Computed values

formula  space group  functional  remark  energy of formation [eV per atom]  measured
orthorhombic silver aluminum diselenide  Pmn21, #31  PBEsol+D3(BJ)  doubtful: it includes the strain energy of another functional's geometry  -0.37  -
tetragonal MgLaGe2  P4/mmm, #123  rev-vdW-DF2  -  -0.51  -
Mg2Rh4AlSi  P4/mmm  MACE-MPA-0 (machine-learned potential)  -  -0.83  -
rhombohedral ZrMoTiTe6  R3, #146  vdW-DF-cx  doubtful: it includes the strain energy of another functional's geometry  -0.52  -
rhombohedral ordered CrGeS0.5Te1.5  R3m, #160  r²SCAN  -  -0.21  -
Pb2GeSSe2  I4mm  PBEsol  -  -0.41  -
tetragonal Pb2LaNbO6  I4/m, #87  HSE06  -  -2.20  -
BaSiO3  P212121  LDA  doubtful: it includes the strain energy of another functional's geometry  -3.33  formation enthalpy -1610 kJ/mol, or -3.33 eV/atom